Computed values

The (1 0 0) surface of CsCu5Se3 in Pmma (9.9 Å slab) was studied in DFT-PBEsol, where its conduction band minimum below the vacuum level equals 3.80 eV. A 2D slab of Pt3S3Se7V2 was studied in DFT-PBEsol (remark: doubtful), where its conduction band minimum below the vacuum level equals 4.89 eV. The (110) surface of Rb2AgRhCl6 in Fm-3m (10.5 Å film) was studied in DFT-PBEsol, where its conduction band minimum below the vacuum level equals 5.71 eV. The (001) surface of LiO in Pnma (12.3 Å film) was studied in r2SCAN+rVV10, where its conduction band minimum below the vacuum level equals 2.06 eV. The (11-20) surface of Al3As3InSb in P3m1 (8.3 Å slab) was studied in GAM, where its conduction band minimum below the vacuum level equals 3.50 eV. The (11-20) surface of AsHgP in R3m (10.2 Å slab) was studied in hybrid DFT (HSE06), where its conduction band minimum below the vacuum level equals 4.44 eV. Within PBEsol+D3(BJ), the (0 1 0) surface of As3GaIn4Sb2 in Cm (4.4 Å slab) is found to have a conduction band minimum below the vacuum level of 3.56 eV. Within r2SCAN+D3(BJ), a 2D slab of kermesite (OS2Sb2) (layer count 1) is found to have a conduction band minimum below the vacuum level of 3.31 eV.